First-principles data

crystal & symmetry & system & method & remark & work function [eV] \\
\hline
Pt5Al & C2/m & (100) surface, 11.5 Å film & HSE06 & - & 5.38 \\
Ta$_2$Mo$_3$S$_{10}$ & - & point defect V$_{S}^{0}$ (site 1 of 5) in a sheet, 30-atom host supercell & HSE06 & doubtful & 5.86 \\
Mg4Cu2Zn & R-3m & (0001) surface, 14.1 Å film & PBEsol & - & 3.38 \\
MgHfPt$_2$Sb$_2$(110) slab & I$\bar{4}$2d & 8.9-Å-thick slab & SCAN+rVV10 & - & 4.29 \\
ZrNiGa(10$\bar{1}$0) slab & P$\bar{6}$2m & 5.9-Å-thick slab & r2SCAN & - & 3.78 \\
ordered MoSSe$_{0.5}$Te$_{0.5}$ & - & point defect I$_{S}$ (site 1 of 2) in a sheet, sublattice concentration 1/12 & PBEsol & doubtful & 3.63 \\
Fe$_3$Ir$_8$(100) slab & C2/m & 4.1-Å-thick slab & PBEsol & - & 5.30 \\
LaScNi$_2$Ga$_2$(11$\bar{2}$0) slab & P$\bar{3}$m1 & 8.5-Å-thick slab & PBEsol & - & 3.78 \\